Computed values

distrontium cuprate (Sr₂CuO₃) (space group Immm), uniaxial [001] strain of +2%
functional: PBEsol+DMFT
largest equal-time local magnetic moment of any d shell: 0.768 Bohr magnetons